First-principles data

With r²SCAN, we obtain for Al1 Be1 Rh2 (space group P21) a volume of 12.5 Å³ per atom.